Simulation summary

Calculations on ordered Sr₀.₇₅Ca₀.₂₅O₂ (P2, No. 3) with HSE yield a crystal density of 4.110 g cm⁻³, a mean nearest-neighbour (NN) spacing of 1.811 Å, a lattice parameter a of 7.054 Å, a b-axis lattice constant of 3.810 Å, a lattice parameter c of 7.318 Å and a ∠(a, c) of the conventional cell of 117.7 degrees. With r²SCAN, we obtain for antiperovskite Ca₃AuN (-1.2% [001] uniaxial strain) a crystal density of 4.990 g cm⁻³, a mean nearest-neighbour (NN) spacing of 2.590 Å, a shortest Ca–X distance (X in the first shell) of 2.374 Å, a distance from calcium to the furthest atom in its first coordination sphere of 2.409 Å and an average transverse strain of 0.244 %.